Calculated properties

Task: estimate the r2SCAN+U result for CrMn7O16 (space group P2/m, No. 10).
Answer: electron DOS effective mass 5.5 m₀, electron effective density of states (Nc) at room temperature 3.2e+20 per cm³, E(next same-spin CB) − E(lowest CB) 1.20 eV, separation between the spin-up and spin-down conduction band minima 1.17 eV, effective hole mass 6.1 m₀ and valence band DOS mass 5.7 m₀